[anisotropic Eliashberg theory in PBEsol] ThIrBeSi2 in I4mm: critical temperature within the anisotropic Migdal–Eliashberg formalism = 0.2 K
[anisotropic Eliashberg theory in PBEsol] Hf3Zr3ReBi2 in P-62m: critical temperature within the anisotropic Migdal–Eliashberg formalism = 11.1 K
[anisotropic Eliashberg theory in PBEsol] tetragonal Ge1 Se1 Th1 in #139: critical temperature within the anisotropic Migdal–Eliashberg formalism = 0.7 K
[anisotropic Eliashberg theory in PBEsol] cubic Ba1 Mg1 in #221: critical temperature within the anisotropic Migdal–Eliashberg formalism = 0.0 K
[anisotropic Eliashberg theory in PBEsol] ScZrN in R3m: critical temperature within the anisotropic Migdal–Eliashberg formalism = 0.0 K
[anisotropic Eliashberg theory in PBEsol] Li3Sc3AlGe2 in P-62m: critical temperature within the anisotropic Migdal–Eliashberg formalism = 0.0 K
[anisotropic Eliashberg theory in PBEsol] orthorhombic Cu2 Yb1 in #74: critical temperature within the anisotropic Migdal–Eliashberg formalism = 0.0 K
[anisotropic Eliashberg theory in PBEsol] cubic Al1 Os1 in #221: critical temperature within the anisotropic Migdal–Eliashberg formalism = 0.6 K; vs lab value: superconducting temperature 0.39 K
[anisotropic Eliashberg theory in PBEsol] orthorhombic La2 Yb1 in #71: critical temperature within the anisotropic Migdal–Eliashberg formalism = 5.0 K
[anisotropic Eliashberg theory in PBEsol] orthorhombic Ca1 Rh1 Si2 in #63: critical temperature within the anisotropic Migdal–Eliashberg formalism = 4.6 K
[anisotropic Eliashberg theory in PBEsol] hexagonal Al5 Ba1 in #191: critical temperature within the anisotropic Migdal–Eliashberg formalism = 0.9 K
[anisotropic Eliashberg theory in PBEsol] LiPtAl2 in Fm-3m: critical temperature within the anisotropic Migdal–Eliashberg formalism = 0.0 K